First-principles data

| formula | space group | theory | remark | mixing energy relative to CuGa2AsTe2 and AgGa2AsTe2 in the I-4m2 structure [meV per atom] |
|---|---|---|---|---|
| orthorhombic AgAs2CuGa4Te4 | C222, no. 21 | PBEsol+U+SOC | doubtful: it includes the strain energy of another functional's geometry | 3.419 |